{"compound": "hexagonal SrLaPd2P2", "space_group": "P63/mmc, no. 194", "method": "r2SCAN", "ε′(633 nm)": 7.1, "imaginary relative permittivity (2nk) at 633 nm": 15}
{"compound": "cubic Hf2TcIr", "space_group": "Fm-3m, no. 225", "method": "r2SCAN", "ε′(633 nm)": 16, "imaginary relative permittivity (2nk) at 633 nm": 27}
{"compound": "orthorhombic BaCaPtSi3", "space_group": "Fmmm, no. 69", "method": "r2SCAN", "ε′(633 nm)": 3.3, "imaginary relative permittivity (2nk) at 633 nm": 11}
{"compound": "tetragonal ordered SrNi2Sn0.5Ge1.5", "space_group": "P-4m2, no. 115", "method": "r2SCAN", "ε′(633 nm)": -6.8, "imaginary relative permittivity (2nk) at 633 nm": 11}
{"compound": "orthorhombic Zr2Rh5Ir", "space_group": "Pbam, no. 55", "method": "r2SCAN", "ε′(633 nm)": -8.5, "imaginary relative permittivity (2nk) at 633 nm": 24}
{"compound": "tetragonal TaMoSb", "space_group": "P4/nmm, no. 129", "method": "r2SCAN+rVV10", "ε′(633 nm)": 9.2, "imaginary relative permittivity (2nk) at 633 nm": 31}
{"compound": "hexagonal Y3Mg2Au3", "space_group": "P63/mcm, no. 193", "method": "r2SCAN", "ε′(633 nm)": -9.8, "imaginary relative permittivity (2nk) at 633 nm": 18}
{"compound": "hexagonal U2ScB6C3", "space_group": "P6/mmm, no. 191", "method": "r2SCAN", "ε′(633 nm)": 2.6, "imaginary relative permittivity (2nk) at 633 nm": 16}
{"compound": "tetragonal LaScIn2", "space_group": "P4/mmm, no. 123", "method": "r2SCAN", "ε′(633 nm)": -1.8, "imaginary relative permittivity (2nk) at 633 nm": 26}
{"compound": "Mo2AlB2", "space_group": "P4/mbm", "method": "r2SCAN", "ε′(633 nm)": 18, "imaginary relative permittivity (2nk) at 633 nm": 16}
{"compound": "CaAc2Si2", "space_group": "P4/mbm", "method": "r2SCAN", "ε′(633 nm)": 6.9, "imaginary relative permittivity (2nk) at 633 nm": 23}
{"compound": "trigonal ScPd2AgAl2", "space_group": "P-3m1, no. 164", "method": "r2SCAN", "ε′(633 nm)": -7.8, "imaginary relative permittivity (2nk) at 633 nm": 11}
{"compound": "cubic EuB6", "space_group": "Pm-3m, no. 221", "method": "r2SCAN", "ε′(633 nm)": 6.3, "imaginary relative permittivity (2nk) at 633 nm": 2.5}
{"compound": "orthorhombic ScNiRuZn", "space_group": "Pmmm, no. 47", "method": "r2SCAN", "ε′(633 nm)": -1.2, "imaginary relative permittivity (2nk) at 633 nm": 25}
{"compound": "tetragonal SrTi2Pt2", "space_group": "I4/mmm, no. 139", "method": "r2SCAN", "ε′(633 nm)": 0.95, "imaginary relative permittivity (2nk) at 633 nm": 17}
{"compound": "orthorhombic Ta2Mn", "space_group": "Cmcm, no. 63", "method": "r2SCAN", "ε′(633 nm)": 5.2, "imaginary relative permittivity (2nk) at 633 nm": 34}
{"compound": "BaCo2N2", "space_group": "I4/mcm", "method": "r2SCAN", "ε′(633 nm)": 2.1, "imaginary relative permittivity (2nk) at 633 nm": 15}
{"compound": "orthorhombic Sr2IrPtAl4", "space_group": "Amm2, no. 38", "method": "r2SCAN", "ε′(633 nm)": -5.9, "imaginary relative permittivity (2nk) at 633 nm": 8.7}
{"compound": "rhombohedral Ca3Pd2Ga7", "space_group": "R-3m, no. 166", "method": "r2SCAN", "ε′(633 nm)": -9.3, "imaginary relative permittivity (2nk) at 633 nm": 13}
{"compound": "CsLiAuSb", "space_group": "R3m", "method": "r2SCAN+rVV10", "ε′(633 nm)": 8.8, "imaginary relative permittivity (2nk) at 633 nm": 8.3}
{"compound": "trigonal Pr3Al4Si6", "space_group": "P-3m1, no. 164", "method": "r2SCAN", "ε′(633 nm)": 6.8, "imaginary relative permittivity (2nk) at 633 nm": 20}
{"compound": "HoCoSi2", "space_group": "Cmcm", "method": "r2SCAN", "ε′(633 nm)": 1.2, "imaginary relative permittivity (2nk) at 633 nm": 11}
{"compound": "monoclinic Ca8PtAu2", "space_group": "C2/m, no. 12", "method": "r2SCAN", "ε′(633 nm)": -8.8, "imaginary relative permittivity (2nk) at 633 nm": 8.9}
{"compound": "beta-Ni3Sb", "space_group": "Fm-3m, no. 225", "method": "r2SCAN", "ε′(633 nm)": -2.0, "imaginary relative permittivity (2nk) at 633 nm": 8.1}